Computed values

PET-OMat-S+D3(BJ) (machine-learned potential) predicts that B1 Ga1 P2 Si4 (I4̄) has an E_f of -0.1 eV atom⁻¹.